DFT results

[PBE] Mn2Pd3Ag3 (space group I4mm), +1.5% uniaxial strain along [001]: mean transverse normal strain = -0.534 %
[PBE+D3(BJ)] gamma-indium monoselenide, +1.6% uniaxial strain along [11-20]: mean transverse normal strain = -0.464 %
[PBE] SrCaSTe (space group R3m), +2% uniaxial strain along [0001]: mean transverse normal strain = -0.546 %
[PBE] Cu2FeGeS4 (space group I-42m), -0.8% uniaxial strain along [001] (remark: not the ground state): mean transverse normal strain = 0.288 %
[PBEsol] TaWCo6 (space group P-6m2), -2% uniaxial strain along [0001]: mean transverse normal strain = 0.525 %
[PBEsol] GaAlNAs (space group P3m1), +1.2% uniaxial strain along [11-20]: mean transverse normal strain = -0.357 %
[PBEsol] LiNbO3-type magnesium metastannate, -2% uniaxial strain along [0001]: mean transverse normal strain = 0.507 %
[PBEsol] NbSiC2 (space group P3m1), -1% uniaxial strain along [11-20]: mean transverse normal strain = 0.245 %
[r2SCAN] Cu3V2Sb4 (space group P6_3/mmc), -1.5% uniaxial strain along [1-100]: mean transverse normal strain = 0.405 %
[PBE] AlSc3O6 (space group R3), -3% uniaxial strain along [0001]: mean transverse normal strain = 0.686 %
[PBEsol] CrNiSe2 (space group P-3m1), +0.8% uniaxial strain along [1-100]: mean transverse normal strain = -0.257 %
[PBE] zinc oxide, +2% uniaxial strain along [0001]: mean transverse normal strain = -0.608 %
[PBE] LiPtF6 (space group R-3), +0.5% uniaxial strain along [0001]: mean transverse normal strain = -0.208 %
[PBE] FePt2Ni (space group P4/mmm), +2.4% uniaxial strain along [001]: mean transverse normal strain = -0.727 %
[PBE+D3(BJ)] ordered In0.75Ga0.25Te0.25Se0.75 (space group P3m1), +1% uniaxial strain along [0001]: mean transverse normal strain = -0.123 %
[PBEsol] Pb2GaSbO6 (space group P4/mmm), +0.75% uniaxial strain along [110]: mean transverse normal strain = -0.201 %
[r2SCAN] calcite-type strontium carbonate, +3% uniaxial strain along [1-100]: mean transverse normal strain = -1.322 %
[PBEsol] bismuth tantalate (space group I4_1/amd), -3% uniaxial strain along [001]: mean transverse normal strain = 1.000 %
[PBEsol] HfTa2C3 (space group P-3m1), -1% uniaxial strain along [1-100]: mean transverse normal strain = 0.243 %
[PBEsol] BaNiS2 (space group P4/nmm), +1% uniaxial strain along [110]: mean transverse normal strain = -0.189 %
[PBE] rhenium (space group P6_3/mmc), +3% uniaxial strain along [0001]: mean transverse normal strain = -0.678 %
[r2SCAN] scheelite-type silver pertechnetate (space group I4_1/a), +1% uniaxial strain along [001]: mean transverse normal strain = -0.409 %
[PBE] ordered Na0.5Li0.5TaO3 (space group R32), +3% uniaxial strain along [1-100]: mean transverse normal strain = -0.551 %
[PBE] Ba2Hf2O5S (space group I4/mmm), -1.5% uniaxial strain along [110]: mean transverse normal strain = 0.377 %